Relaxed structures from a DFT study of Cl on O's site next to Mg on Cu's site in Cu2O (Pn-3m)

They can include metastable forms and reference structures, such as a clean host or a free molecule. Learned potentials proposed many of the starting structures, and made any amorphous part.

A periodic cell (ClCu79MgO39, charge -1, net moment 1 μB), relaxed in HSE06:
120
Lattice="-8.5633 4.2816 8.5633 8.5633 -8.5633 4.2816 8.5633 4.2816 8.5633" pbc="T T T"
Cu 1.099 -1.111 1.067
O 2.278 -1.951 2.265
Cu 1.787 0.95 3.632
Cu 3.37 -1.212 3.748
O 0.219 0.074 4.217
O 4.283 -4.359 4.428
Cu 7.513 -7.622 5.264
Cu -0.916 1.077 5.296
Cu 5.45 -5.422 5.413
Cu 7.455 -3.218 5.384
Cu 1.089 -1.123 5.369
Cu 3.156 -3.295 5.467
Cu 5.082 -1.242 5.524
Cu 3.221 0.48 5.693
O 6.62 -6.46 6.418
O 2.233 2.032 6.439
O 6.26 2.015 6.412
O -2.044 2.072 6.398
O 1.966 -2.314 6.523
O 6.435 -2.193 6.54
Cu -1.115 -1.083 7.414
Cu 7.382 3.055 7.438
Cu 7.66 -5.349 7.509
Cu 5.199 0.932 7.479
Cu 1.079 1.045 7.483
Cu -3.142 1.076 7.521
Cu -1.015 3.189 7.477
Cu 3.225 3.152 7.519
Cu -5.287 3.254 7.549
Cu 5.373 -3.297 7.562
Cu 9.718 -3.171 7.555
Cu 3.088 -1.243 7.578
Cu 7.504 -1.084 7.555
O -0.056 -0.016 8.496
O 8.504 4.081 8.451
O 4.289 -4.399 8.581
O 4.147 -0.09 8.608
O 8.584 0.039 8.559
O -4.136 4.248 8.638
O 4.268 4.275 8.569
O 8.626 -4.266 8.688
Cu 1.004 -1.125 9.528
Cu 5.411 -5.428 9.641
Cu 3.189 -3.29 9.575
Cu 9.651 -1.018 9.648
Cu 7.532 1.121 9.641
Cu -3.113 3.066 9.613
Cu 1.049 3.246 9.648
Cu 5.385 3.25 9.639
Cu 9.743 -5.394 9.676
Cu 7.515 -3.203 9.688
Cu 11.817 -3.144 9.667
Cu 5.282 -1.092 9.664
Cu -1.081 1.007 9.653
Cu 3.136 1.061 9.67
Cu -5.29 1.197 9.753
O 2.087 -2.193 10.549
O 6.417 -2.114 10.702
O 10.709 -2.093 10.728
O 2.109 2.19 10.737
O 6.508 2.235 10.716
O -2.15 2.022 10.777
Cu 0.934 -3.396 11.497
Cu 3.119 -0.975 11.591
Cu 5.413 -3.296 11.718
Cu -1.083 -1.1 11.741
Cu 7.506 -1.01 11.724
Cu 5.309 1.227 11.699
Cu 7.657 3.31 11.725
Cu 0.991 5.365 11.729
Cu 9.638 -3.182 11.784
Cu 13.925 -3.242 11.766
Cu 11.79 -1.081 11.844
Cu 1.001 1.111 11.768
Cu 9.722 1.188 11.77
Cu -1.183 3.204 11.82
Cu 3.193 3.29 11.773
Cu 5.46 5.383 11.754
Cu -3.243 1.026 11.91
O 4.115 0.222 12.683
Cu -3.569 4.982 12.671
O -0.095 0.041 12.79
O 8.606 0.068 12.762
O -0.086 4.314 12.809
O 4.281 4.393 12.804
O 8.553 -4.248 12.85
Cl 1.991 -2.506 13.585
Cu 5.341 -0.764 13.659
Cu 7.364 -3.168 13.791
Cu 7.483 1.106 13.817
Cu 11.746 -3.217 13.904
Cu 9.607 -1.054 13.858
Cu 1.028 3.35 13.938
Cu 5.328 3.284 13.855
Cu -1.244 5.283 13.862
Cu 3.219 5.442 13.918
Cu 3.102 1.171 13.982
Cu 1.128 -0.504 14.272
Mg 4.193 -3.008 14.383
O 6.054 -2.172 14.659
O 10.645 -2.144 14.948
O 6.381 2.155 14.879
O 2.16 6.52 15.003
O 2.125 2.389 15.065
Cu 7.153 -1.256 15.872
Cu 2.893 -0.7 16.007
Cu 9.412 0.846 16.049
Cu 5.346 1.126 16.028
O 3.483 -2.632 16.12
Cu 11.744 -1.133 16.052
Cu 3.231 3.393 16.136
Cu 1.1 5.419 16.07
O 8.311 -0.298 17.01
O 4.353 0.105 17.181
O 4.333 4.388 17.24
Cu 7.417 0.905 18.133
Cu 5.302 -1.088 18.199
Cu 9.527 -1.148 18.156
Cu 5.38 3.211 18.231
O 6.454 2.07 19.231

A periodic cell (ClCu79MgO39, charge -1, net moment 1 μB), relaxed in DD-r2SCAN (12.1% exact exchange):
120
Lattice="-8.4975 4.2487 8.4975 8.4975 -8.4975 4.2487 8.4975 4.2487 8.4975" pbc="T T T"
Cu 1.085 -1.113 1.05
O 2.283 -1.885 2.257
Cu 5.279 -3.238 3.34
Cu 1.81 0.991 3.624
Cu 3.35 -1.186 3.747
O 0.239 0.11 4.151
O 4.254 -4.328 4.427
Cu 7.442 -7.585 5.211
Cu -0.892 1.082 5.241
Cu 7.404 -3.221 5.347
Cu 1.074 -1.095 5.309
Cu 5.427 -5.383 5.389
Cu 3.121 -3.261 5.438
Cu 5.028 -1.235 5.479
Cu 3.203 0.435 5.659
O 6.606 -6.408 6.375
O -2.015 2.046 6.355
O 2.244 2.002 6.377
O 6.201 1.956 6.38
O 1.912 -2.297 6.47
O 6.384 -2.177 6.471
Cu -1.105 -1.079 7.35
Cu 5.138 0.891 7.44
Cu 1.083 1.034 7.417
Cu 7.315 2.998 7.383
Cu -0.996 3.157 7.429
Cu 7.618 -5.293 7.467
Cu 5.335 -3.268 7.504
Cu 9.642 -3.117 7.532
Cu 3.035 -1.252 7.528
Cu 7.443 -1.086 7.495
Cu -3.104 1.063 7.48
Cu 3.211 3.112 7.471
Cu -5.25 3.226 7.501
O -0.048 -0.021 8.423
O 4.264 -4.359 8.53
O 8.51 0.03 8.498
O 4.236 4.23 8.522
O 4.083 -0.111 8.563
O -4.116 4.212 8.586
O 8.562 -4.219 8.654
Cu 3.174 -3.257 9.523
Cu 0.998 -1.118 9.464
Cu -3.083 3.024 9.53
Cu 5.38 -5.385 9.581
Cu 9.686 -5.35 9.611
Cu 7.452 -3.167 9.641
Cu 11.74 -3.118 9.609
Cu 5.221 -1.09 9.614
Cu 9.577 -1.011 9.582
Cu -1.067 0.982 9.581
Cu 3.098 1.043 9.623
Cu 7.474 1.104 9.583
Cu 1.05 3.215 9.594
Cu 5.349 3.219 9.588
Cu -5.234 1.214 9.701
O 2.073 -2.172 10.493
O 6.36 -2.089 10.646
O 10.637 -2.069 10.655
O -2.134 1.984 10.698
O 2.088 2.166 10.69
O 6.462 2.208 10.66
Cu 0.912 -3.386 11.386
Cu 3.095 -0.952 11.514
Cu 5.368 -3.288 11.634
Cu 7.452 -0.987 11.646
Cu 5.259 1.218 11.639
Cu 7.618 3.301 11.62
Cu 0.989 5.32 11.635
Cu 9.577 -3.153 11.706
Cu 13.823 -3.232 11.69
Cu -1.06 -1.127 11.668
Cu 0.997 1.074 11.708
Cu 9.667 1.216 11.679
Cu -1.166 3.158 11.725
Cu 3.172 3.271 11.697
Cu 5.446 5.351 11.67
Cu 11.709 -1.071 11.774
O 4.071 0.22 12.621
Cu -3.53 4.961 12.596
O -0.071 -0.011 12.726
O 8.563 0.086 12.653
O -0.081 4.27 12.701
O 4.259 4.377 12.705
O 8.504 -4.221 12.76
Cl 1.935 -2.514 13.509
Cu 5.334 -0.744 13.566
Cu 7.315 -3.156 13.693
Cu 9.548 -1.034 13.745
Cu 7.428 1.099 13.7
Cu 11.656 -3.193 13.808
Cu 1.025 3.337 13.84
Cu 5.287 3.266 13.751
Cu -1.246 5.214 13.752
Cu 3.202 5.409 13.817
Cu 3.068 1.159 13.921
Cu 1.131 -0.493 14.227
Mg 4.146 -2.978 14.285
O 6.002 -2.181 14.549
O 10.568 -2.117 14.839
O 6.327 2.133 14.759
O 2.143 6.468 14.898
O 2.108 2.399 14.977
Cu 7.084 -1.282 15.762
Cu 11.658 -1.117 15.944
Cu 2.865 -0.641 15.913
Cu 9.313 0.823 15.917
Cu 5.312 1.108 15.909
O 3.49 -2.542 16.024
Cu 3.211 3.391 16.04
Cu 1.09 5.373 15.957
O 8.239 -0.328 16.877
O -0.065 8.279 16.866
O 4.339 0.098 17.071
O 4.313 4.364 17.14
Cu 9.454 -1.147 18.021
Cu 7.367 0.872 18.001
Cu 5.272 -1.102 18.076
Cu 5.347 3.177 18.11
O 6.413 2.032 19.089

A periodic cell (ClCu79MgO39, charge -1, net moment 1 μB), relaxed in r2SCAN:
120
Lattice="-8.4939 4.2469 8.4939 8.4939 -8.4939 4.2469 8.4939 4.2469 8.4939" pbc="T T T"
Cu 1.075 -1.126 1.032
O 2.304 -1.842 2.24
Cu 5.263 -3.225 3.342
Cu 1.825 1.027 3.627
Cu 3.344 -1.17 3.757
O 0.243 0.145 4.113
O 4.25 -4.321 4.435
Cu 7.411 -7.596 5.193
Cu -0.891 1.093 5.224
Cu 7.399 -3.238 5.341
Cu 1.068 -1.069 5.281
Cu 5.426 -5.38 5.387
Cu 3.114 -3.236 5.43
Cu 5.011 -1.22 5.466
Cu 3.203 0.422 5.659
O 6.615 -6.4 6.368
O 6.376 -2.168 6.442
O 6.21 1.942 6.4
O -2.017 2.037 6.354
O 2.263 2.009 6.359
O 1.881 -2.284 6.453
Cu -1.108 -1.082 7.338
Cu 5.127 0.876 7.437
Cu 1.089 1.042 7.393
Cu 7.323 2.994 7.387
Cu -0.997 3.153 7.428
Cu 7.605 -5.269 7.467
Cu 5.328 -3.255 7.484
Cu 3.023 -1.257 7.513
Cu 7.433 -1.093 7.486
Cu -3.105 1.048 7.479
Cu 3.214 3.105 7.482
Cu -5.251 3.213 7.486
Cu 9.608 -3.092 7.564
O -0.046 -0.014 8.399
O 4.27 -4.352 8.522
O 8.496 0.024 8.494
O 4.239 4.223 8.533
O 4.067 -0.119 8.559
O -4.131 4.205 8.574
O 8.533 -4.206 8.677
Cu 0.999 -1.11 9.444
Cu 3.18 -3.242 9.508
Cu -3.076 3.006 9.489
Cu 5.381 -5.376 9.583
Cu 9.68 -5.339 9.61
Cu 11.743 -3.125 9.606
Cu 5.2 -1.084 9.628
Cu 9.569 -1.015 9.576
Cu -1.071 0.975 9.567
Cu 3.093 1.036 9.63
Cu 7.47 1.099 9.591
Cu 1.061 3.211 9.595
Cu 5.352 3.215 9.606
Cu 7.429 -3.149 9.663
Cu -5.231 1.223 9.694
O 2.076 -2.159 10.479
O 10.641 -2.064 10.647
O 6.347 -2.064 10.671
O -2.14 1.975 10.684
O 2.084 2.158 10.704
O 6.454 2.191 10.679
Cu 0.908 -3.386 11.345
Cu 3.108 -0.934 11.485
Cu 5.369 -3.311 11.617
Cu 7.625 3.309 11.596
Cu 0.992 5.305 11.627
Cu 13.823 -3.237 11.693
Cu 9.584 -3.145 11.706
Cu -1.058 -1.138 11.663
Cu 7.452 -0.963 11.661
Cu 0.993 1.056 11.713
Cu 5.251 1.201 11.668
Cu 9.682 1.256 11.663
Cu -1.162 3.142 11.712
Cu 3.177 3.269 11.695
Cu 5.461 5.35 11.667
Cu 11.709 -1.068 11.772
O 8.591 0.111 12.638
Cu -3.522 4.992 12.591
O -0.059 -0.044 12.737
O 4.069 0.191 12.653
O -0.079 4.254 12.692
O 4.268 4.377 12.697
O 8.515 -4.225 12.751
Cl 1.933 -2.477 13.475
Cu 5.415 -0.727 13.565
Cu 7.321 -3.175 13.694
Cu 9.565 -1.02 13.73
Cu 7.428 1.095 13.687
Cu -1.257 5.197 13.738
Cu 11.65 -3.193 13.808
Cu 1.028 3.328 13.836
Cu 5.283 3.264 13.752
Cu 3.202 5.402 13.808
Cu 3.064 1.134 13.939
Mg 4.136 -2.971 14.264
Cu 1.106 -0.498 14.278
O 5.998 -2.216 14.552
O 10.561 -2.114 14.837
O 6.318 2.121 14.753
O 2.135 6.456 14.886
O 2.098 2.379 14.977
Cu 7.067 -1.321 15.776
Cu 11.649 -1.112 15.942
Cu 9.289 0.819 15.889
Cu 5.309 1.087 15.902
O 3.496 -2.497 16.008
Cu 2.826 -0.623 15.953
Cu 3.198 3.386 16.032
Cu 1.087 5.363 15.954
O -0.054 8.29 16.849
O 8.232 -0.342 16.856
O 4.339 0.074 17.069
O 4.302 4.351 17.138
Cu 9.454 -1.142 18.006
Cu 7.379 0.861 17.994
Cu 5.291 -1.11 18.08
Cu 5.34 3.162 18.1
O 6.413 2.02 19.076
